With hybrid DFT (HSE06), we obtain for polar o-Hf₀.₅Zr₀.₅O₂ co-doped on the cation sublattice with Ba (3.12%) and W (3.12%) (fully relaxed Hf₁₅Zr₁₅BaWO₆₄ supercell, one special quasi-random structure) (remark: not checked against measurements) a theoretical band gap (counting any defect levels) of 3.96 eV.
With HSE06 on r2SCAN+rVV10 geometries, we obtain for antipolar orthorhombic Hf₀.₅Zr₀.₅O₂ (Pbca) with 3.12% N substitution on the anion sublattice and 1.56% compensating vacancies on the O sublattice (in-plane lattice fixed to the polar phase's (111) plane at +2% biaxial strain, most stable orientation of this phase, one Hf₁₆Zr₁₆O₆₁N₂ special quasirandom structure) (remark: not checked against measurements) a theoretical band gap (counting any defect levels) of 4.62 eV.
Calculations on polar o-ZrO₂ co-doped on the cation sublattice with La (12.5%) and W (6.25%) (fully relaxed Zr₂₆La₄W₂O₆₄ supercell, one special quasi-random structure) with HSE06 on r2SCAN+rVV10 geometries (remark: not checked against measurements) yield a theoretical band gap (counting any defect levels) of 3.94 eV.
With DFT (LDA), we obtain for V,N-codoped t-ZrO₂ (P42/nmc) with 6.25% V on the cation sublattice and 3.12% N on the anion sublattice (fully relaxed Zr₃₀V₂O₆₂N₂ supercell, one special quasi-random structure) (remark: not checked against measurements) a theoretical band gap (counting any defect levels) of 2.55 eV.